Simulation summary

At the HSE06 on r²SCAN geometries level, MgZnO2 (Pmc21) with Zr on 12.5% of the Mg sites (2.6×10²¹ cm⁻³) (ordered alloy, periodic array of neutral dopants, at the undoped r2SCAN lattice, site symmetry m, no spin-orbit coupling) (remark: not checked against measurements; the host is distorted throughout the cell; another form is close in energy, and other methods may prefer it) shows a mean energy of the Zr d level in the conduction band relative to the VBM of 7.11 eV, an E_min − E_VBM for the Zr d level in the conduction band of 6.18 eV, an E_max(Zr d level in CB) − E_v of 8.75 eV, an electron filling of the zirconium d level resonant with the conduction band of 0.0 % and a proportion of the zirconium d level in the conduction band residing on zirconium of 49 %.